Q: What does RPBE give for interstitial H at the Σ3 (111)[1-10] symmetric tilt grain boundary in bcc Mo (one H atom per 0.17 nm² of boundary, pulled along its normal at 0 K with the lateral lattice held, 30-site bicrystal 4.5 Å across at its narrowest with boundaries 14 Å apart, strain counted from the clean bicrystal's length, tension positive) (remark: not fully relaxed)?
A: The normal stress at 17.25% elongation is 20.8 GPa and the normal stress at 18% elongation is 18.4 GPa.

Q: What does RPBE give for the Σ3 (111)[1-10] symmetric tilt grain boundary in bcc W (pulled along its normal at 0 K with the lateral lattice held, 30-site bicrystal 4.5 Å across at its narrowest with boundaries 14 Å apart, 520 eV cutoff, strain counted from the clean bicrystal's length, tension positive) (remark: not fully relaxed)?
A: The normal stress at 24% elongation is 26.9 GPa.

Task: estimate the DFT-r2SCAN result for a perfect crystal of fcc Cu (pulled normal to (111) at 0 K with the lateral lattice held and no shear, in its smallest cell, which allows no slip, tension positive).
Answer: normal stress at 0% elongation 0.1 GPa, normal stress at 3% elongation 7.1 GPa, normal stress at 6% elongation 12.8 GPa, normal stress at 9% elongation 17.2 GPa, normal stress at 12% elongation 20.5 GPa and normal stress at 15% elongation 22.8 GPa

Q: What does DFT-r2SCAN give for Ga substituting for Al at the Σ5 (210)[001] symmetric tilt grain boundary in fcc Al (one Ga atom per 0.18 nm² of boundary, pulled along its normal at 0 K with the lateral lattice held, 32-site bicrystal 4.0 Å across at its narrowest with boundaries 15 Å apart, strain counted from the clean bicrystal's length, tension positive)?
A: The normal stress at 0% elongation is 0.3 GPa, the normal stress at 3% elongation is 3.6 GPa, the normal stress at 6% elongation is 6.2 GPa, the normal stress at 9% elongation is 8.0 GPa, the normal stress at 9.75% elongation is 8.3 GPa and the normal stress at 10.5% elongation is 5.7 GPa.